DFT results

SG4 gives Si<sub>Ge</sub> in Ca<sub>3</sub>PdAl<sub>3</sub>Ge<sub>2</sub> (space group P31m, No. 157) (1 out of 6) (remark: doubtful: it includes the strain energy of another functional's geometry) a substitution energy of 0.30 eV.
HSE06 predicts that Li<sub>Ti</sub> in tetragonal PTO (1 out of 6) has a substitution energy of 8.80 eV.
PBEsol predicts that Ge substituting for In in YSc2InN4 (space group Pmmm) (1 in 4) has a substitution energy of 0.64 eV.
HSE06 predicts that W<sub>Nb</sub> in Hf<sub>3</sub>NbMo<sub>2</sub>N<sub>6</sub> (space group R3, No. 146) (1 out of 4) has a substitution energy of 1.63 eV.